Calculations on a Ga substitutional on Si in ordered HfSn0.5Si0.5O4 [No. 119] (site fraction 1/4) with PET-OMat-S (machine-learned potential) yield a substitution energy of 4.40 eV.
With PBE, we obtain for a Ge substitutional on Al (next to 9 Al and 3 Cu) in CuAl3 [No. 12] (site fraction 1/27) (remark: doubtful: it includes the strain energy of another functional's geometry) a substitution energy of 0.62 eV.
With PET-OMAD-S+D3(BJ) (machine-learned potential), we obtain for a Sn substitutional on As in ordered LiZnAs0.25P0.75 [No. 215] (site fraction 1/4) a substitution energy of 2.14 eV.
Calculations on a Cl substitutional on Se in ordered Cd0.25Zn0.75S0.75Se0.25 [No. 8] (ε_biaxial = +1.6%, strain plane (001) in the ordered-cell basis, doping level 1/4) with vdW-DF-cx (remark: doubtful: it includes the strain energy of another functional's geometry) yield a substitution energy of 1.01 eV.